Calculations on the calcium indium fluoride CaInF<sub>6</sub> (#225) with hybrid DFT (HSE06) yield an electronic DOS in a window of about ±0.2 eV centered on the Fermi energy of 1.342 states/eV per atom. Calculations on a (001) film of MnO2 (about 10 Å thick, with S for the outermost O) with DFT-PBEsol yield an electronic DOS in a window of about ±0.2 eV centered on the Fermi energy of 0.214 states/eV per atom, a spin polarization ratio near the Fermi energy of 20.08 % and a largest local magnetic moment (spin contribution) of 2.596 Bohr magnetons.